[r2SCAN+rVV10] hexagonal LiSrP (P-62m, no. 189) (remark: doubtful: it includes the strain energy of another functional's geometry): enthalpy of formation = -1.12 eV/atom
[r2SCAN meta-GGA] monoclinic Ta2O5 (Cm, no. 8), under +3% shear between [100] and [010] (remark: doubtful): orientationally averaged effective hole mass (harmonic average) = 2.278 m0
[r2SCAN meta-GGA] tetragonal Zn2SSe (P-4m2, no. 115): crystallographic density D_x = 4.762 g/cm^3, mean nearest-neighbour distance = 2.373 Å, cell parameter a = 3.905 Å, c = 5.530 Å, average nearest-neighbor distance at the 4-coordinate Zn site = 2.393 Å
[PET-MAD-S 1.6 (machine-learned potential)] monoclinic Nb2AlN3 (C2/m, no. 12): volume = 10.0 A^3/atom
[r2SCAN meta-GGA] rhombohedral Li3CaMnAs3 (R-3, no. 148): maximum local spin moment = 2.912 μB
[GGA-PBEsol] tetragonal Pb2TiNbO6 (P4/mmm, no. 123): cell parameter a = 3.982 Å, c = 7.960 Å, crystallographic density D_x = 8.569 g/cm^3, mean nearest-neighbour distance = 2.131 Å, shortest Nb–neighbor distance in the first coordination shell = 1.991 Å, distance from Nb to its farthest first-shell neighbor = 2.004 Å
[rev-vdW-DF2] orthorhombic Zn4SSe3 (Pmm2, no. 25), pressure: 2 GPa (remark: doubtful: the average over energy may be far from the value at the Fermi level itself, and can even change the other way): D(E) averaged from about 0.2 eV below to about 0.2 eV above E_F = 0.192 states/eV per atom
[PET-OMAD-S (machine-learned potential)] PtNi3Si4 (R3), -1.5% biaxial strain in the (0001) plane: volume = 11.9 A^3/atom
[MACE-MPA-0 (machine-learned potential)] alpha-LiAlO2 (R-3m, no. 166), +1.5% isotropic strain within the (0001) plane: E_strain = 5.781 meV/atom, direction-averaged in-plane stress σ_ip (positive for tension) = 7.183 GPa
[PBE+D3(BJ)] monoclinic HfPtS2Se2 (Pm, no. 6), under +2.25% shear between [010] and [100]: calculated smallest direct gap = 0.732 eV
[optB88-vdW] cubic K3Sb, lattice fixed to that of K3Bi: calculated smallest direct gap = 0.687 eV [measured: K3Sb (cubic, Fm-3m): band gap = 1.4 eV (p-type)]
[GGA-PBEsol] cubic ScSn3Si4 (Pm-3m, no. 221), +0.75% isotropic strain within the (001) plane: volume = 22.1 A^3/atom
[PET-OMat-S (machine-learned potential)] trigonal Ag2Cl (P-3m1, no. 164): elastic constant C44 = 8.77 GPa, ν_H = 0.413, polycrystalline longitudinal sound velocity = 3.057 km s⁻¹, polycrystalline transverse sound velocity = 1.174 km s⁻¹, Debye temperature Θ_D from the average sound velocity = 145.9 K
[GGA-PBE] Ta2ZnGe (Pmmm): enthalpy of formation = 0.03 eV/atom
[revPBE] trigonal TiMoAlC (P-3m1, no. 164), pressure: 6 GPa: D(E) averaged from about 0.2 eV below to about 0.2 eV above E_F = 0.315 states/eV per atom
[MACE-MPA-0 (machine-learned potential)] trigonal Mg4As2O9 (P-3c1, no. 165), P-3c1-ordered, unlike-pair fraction 50%: volume = 10.2 A^3/atom
[PET-OMat-S (machine-learned potential)] tetragonal Re3P (I-42m, no. 121): enthalpy of formation = -0.01 eV/atom
[GGA-PBE] cubic NaH (Fm-3m, no. 225), +2% isotropic strain within the (001) plane: static k value = 11.4
[HSE06 hybrid DFT] rhombohedral SiGe (R-3m, no. 166), biaxially strained by +3% in the (10-10) plane, cell otherwise fixed (remark: doubtful: the step to a band edge, which was taken from another method's bands, may not hold here): calculated smallest direct gap = 0.684 eV
[r2SCAN+rVV10] trigonal ZrTe2 (P-3m1, no. 164): D(E) averaged from about 0.2 eV below to about 0.2 eV above E_F = 0.207 states/eV per atom, mean Fermi speed = 4.018 10⁵ m/s, shear modulus (VRH average) = 20.51 GPa, Hill-averaged Young's modulus = 49.22 GPa, elastic constant C11 = 76.09 GPa, elastic constant C12 = 15.74 GPa
[vdW-DF-cx] LiLa4CuO8 (Cmmm): electron effective mass m* = 2.61 m0
[SevenNet-0+D3(BJ) (machine-learned potential)] rhombohedral InScO3 (R3m, no. 160): shear modulus (VRH average) = 52.99 GPa, Hill-averaged Young's modulus = 143.4 GPa, elastic constant C11 = 262.5 GPa, elastic constant C12 = 177.2 GPa, elastic constant C13 = 91.22 GPa, elastic constant C33 = 239.7 GPa
[optB88-vdW] orthorhombic Cs2PtBr3F3 (Fmm2, no. 42): electron effective mass m* = 0.60 m0
[GGA-PBEsol] tetragonal InGaN2 (P-4m2, no. 115): volume = 13.3 A^3/atom